With RPBE ΔSCF on r²SCAN+rVV10 geometries, we obtain for an O atom (bonded to C, and to 2 Mo of the surface) of intact adsorbed RuCpEt(CO)2 on Mo(110) surface with a 1/2 ML (2×1) oxygen overlayer in threefold sites (surface coverage 0.89 nm⁻²) (remark: not checked against measurements) a core-level O 1s binding-energy shift (relative to O bonded to C in gaseous RuCpEt(CO)2, after adding the adsorbate-free surface's work function) of -2.07 eV.
With HSE06 ΔSCF on r²SCAN geometries, we obtain for an O atom (of a hydroxyl; neighbours In at 2.10 Å (which has 6 O), In at 2.17 Å (5 O); H at 0.966 Å; 0.97 Å from the defect) at interstitial H (charge -1; as a hydroxyl; nearest metals In at 2.4 Å, In at 2.5 Å, In at 2.6 Å, Ga at 2.8 Å and In at 3.1 Å) in amorphous In-Ga oxide (In:Ga = 2:1) (remark: a learned potential made the glass; the structure isn't a minimum in HSE06; it may ionize in a larger cell; metals trap two of the electrons, and in HSE06 such forms are almost never as stable as charge +1; without the cell's charged background, about 0.2 eV higher per unit of positive charge) a ΔEB(O 1s) with respect to the pristine-film O average of 0.15 eV.